{"formula": "gas-phase ion-pair formation e⁻ + ZnCl2(SMe2) → ZnCl(SMe2)⁺ + Cl⁻ + e⁻", "xc": "B2GP-PLYP-D3(BJ)//ωB97X-D3(BJ)", "remark": "not checked against measurements", "0 K thermochemical limit for the reaction [eV]": 6.97}
{"formula": "amorphous SiO2 with 4.1 Si-CH3 per nm²", "case": "recoil ejection of CH3 from the surface, one run with CH3 recoiling as a unit at an initial 4.993 eV along the outward normal, bound to the surface by 1 C–Si bond, its C starting 0.82 Å below the uppermost atom, 1.45 nm² supercell at 0 K", "xc": "r2SCAN molecular dynamics", "remark": "a learned potential made the glass", "restoring force on CH3 at 6.85 fs [eV/Å]": 3.40, "restoring force on CH3 at 14.71 fs [eV/Å]": 3.07, "restoring force on CH3 at 26.71 fs [eV/Å]": 1.45, "restoring force on CH3 at 43.21 fs [eV/Å]": 0.55}
{"formula": "reaction CH3C(O)OOH + GeH2(OH)(SiH3) → CH3COOH + GeH(OH)2(SiH3) in aqueous solution", "case": "undissociated species, c = 1 mol/L, pure H2O as implicit solvent only", "xc": "ωB97M-V/C-PCM//B3LYP-D4", "remark": "checked against only a few measurements", "ΔG at 25 °C [kJ mol⁻¹]": -371.2}
{"formula": "the reaction CCHCHCHCCHCHC* → CCHCHCHC* + CHCHC* on Rh(111) precovered with 4.0 N per nm²", "case": "1.01 nm² cell", "xc": "rev-vdW-DF2", "remark": "this method missed its lab check on clean surfaces' barriers; the layer rearranges into a higher form than its reference, and a lower one may exist", "forward activation barrier from the adsorbed reactant [eV]": 1.28, "activation barrier for the back reaction starting from separately adsorbed products [eV]": 1.05, "difference in gas-referenced transition-state energy between the covered and clean surfaces (covered − clean) [eV]": 0.96}